First-principles data

We ran PBE on Zr2N2O (P1) (-3% uniaxial strain along [001]) and found that its ΔE vs. the undeformed cell is 7.370 meV per atom and its uniaxial stress (tension positive) is -5.890 GPa.
When GeSb$_{2}$Te$_{4}$ (R-3m) (+1% biaxial strain in (0001), no Poisson relaxation) is calculated with PBEsol, the ΔE vs. the undeformed cell is 1.985 meV per atom and the direction-averaged in-plane stress σ$_{ip}$ (positive for tension) is 1.104 GPa.
We ran CHGNet 0.3.0 (machine-learned potential) on NaRb3H4 (Pmmm) (-0.5% uniaxial strain along [010]) and found that its ΔE vs. the undeformed cell is 0.062 meV per atom and its uniaxial stress (tension positive) is -0.179 GPa.
When Fe$_{4}$Ni (Fmmm) (under biaxial strain of +2% in the (001) plane) is calculated with PBEsol (remark: doubtful), the ΔE vs. the undeformed cell is 8.926 meV per atom.
We ran r2SCAN on PbSi5N8 (R-3m) (+4.5% biaxial strain in the (0001) plane, other dimensions held) and found that its ΔE vs. the undeformed cell is 74.98 meV per atom and its direction-averaged in-plane stress σ$_{ip}$ (positive for tension) is 25.75 GPa.
When Mn$_{6}$AuGaC$_{2}$ (P4/mmm) (+1% biaxial strain in (100), no Poisson relaxation) is calculated with SevenNet-l3i5 (machine-learned potential), the ΔE vs. the undeformed cell is 2.877 meV per atom and the direction-averaged in-plane stress σ$_{ip}$ (positive for tension) is 3.753 GPa.
When LaNdO$_{3}$ (P3m1) (under biaxial strain of -0.8% in the (0001) plane) is calculated with SevenNet-l3i5 (machine-learned potential), the ΔE vs. the undeformed cell is 1.510 meV per atom and the direction-averaged in-plane stress σ$_{ip}$ (positive for tension) is -1.889 GPa.
We ran rigid-ion Morse (force field) on BaCaTi$_{2}$O$_{6}$ (P4/mmm) (+1.5% biaxial strain in (001), no Poisson relaxation) and found that its ΔE vs. the undeformed cell is 6.203 meV per atom and its direction-averaged in-plane stress σ$_{ip}$ (positive for tension) is 5.249 GPa.